First-principles data

r2SCAN predicts that B_Si + H near the SiO2/Si(001) interface (model 2) (in the amorphous SiO2, 0.6 Å away from interface 1) (remark: one site in one model; not checked against measurements) has an energy released on trapping interstitial hydrogen from 7.0 Å inside the silicon (positive if bound, Fermi energy at the silicon valence band top) of 1.78 eV, a binding energy E_b vs. H_i located 7.0 Å into the Si (E_F at mid-gap of Si, positive = bound) of 2.17 eV and a binding energy relative to interstitial H at a depth of 7.0 Å in the Si (positive if bound) with the Fermi level at the Si conduction band minimum of 2.06 eV.